At the DFT (r2SCAN) level, ZrCu3Be2 in P6/mmm shows a net magnetic moment of 0.00 μB/atom.